Within the RPA on the rivals' mixture (on r²SCAN's orbitals), ZnBeO2 (I-42d) is found to have a RPA energy with respect to decomposition products of 51 meV atom⁻¹. Within r2SCAN, SrGaSn (P63/mmc) is found to have a magnetization M of 0.00 μB/atom.